DFT results

DD-r2SCANH with spin-orbit coupling run on WO3 (I4/mcm) finished: excess of the least direct gap over the band gap by DD-r2SCANH = 0.09 eV
DD-r2SCANH run on MgB2C2 (Pnnm, #58) finished: excess of the least direct gap over the band gap by DD-r2SCANH = 0.44 eV
DD-r2SCANH with spin-orbit coupling run on Ba2PH (R-3m, #166) finished: excess of the least direct gap over the band gap by DD-r2SCANH = 0.08 eV
DD-r2SCANH run on Si3ON3H (Cc, #9) finished: excess of the least direct gap over the band gap by DD-r2SCANH = 0.00 eV